{"formula": "MoFe3Pt4", "sg": "Pmma, #51", "xc": "r²SCAN", "Mo-projected spin moment magnitude from a calculation with spin-orbit coupling [Bohr magnetons]": 0.68, "Pt-projected spin moment magnitude from a calculation with spin-orbit coupling [Bohr magnetons]": 0.23, "total ms (with SOC) [μB per formula unit]": 9.48}
{"formula": "PtTe2S6", "sg": "C2/m", "xc": "r2SCAN+SOC", "valence-band spin-splitting energy [meV]": 0.00, "spin-splitting parameter α of the valence band [eV Å]": 0.00, "CB spin splitting [meV]": 0.00, "SOC-induced spin-splitting parameter α (conduction band) [eV Å]": 0.00}